First-principles data

Ca1 Rh4 Y1 (F-43m, No. 216) by r2SCAN meta-GGA -> G 62 GPa, modulus of elasticity 163 GPa
Ti5GaSb2 (I4/mcm) by r2SCAN meta-GGA -> G 74 GPa, modulus of elasticity 186 GPa